bare GaAs(111)A(2×2) slab, neutral Mg atom on Ga's site, 1.66 nm² cell by rev-vdW-DF2//r²SCAN+rVV10 (remark: r2SCAN+rVV10 missed its lab check; a carrier lies partly on the slab's underside) -> E<sub>seg</sub> from atomic layer 5 to the outermost atomic layer (negative if favourable) -0.17 eV, segregation energy from the fifth to the third atomic layer (negative if favorable) -0.15 eV
H-terminated diamond(110), neutral Ge atom on C's site, 1.07 nm² cell by HSE06-D3(BJ)//r²SCAN+rVV10 (remark: r2SCAN+rVV10 missed its lab check) -> E<sub>seg</sub> from atomic layer 5 to the outermost atomic layer (negative if favourable) -3.06 eV, segregation energy from the fifth to the second atomic layer (negative if favourable) -1.16 eV, segregation energy from the fifth to the third atomic layer (negative if favorable) -0.28 eV, segregation energy from the fifth atomic layer to the fourth atomic layer (negative if favourable) -0.06 eV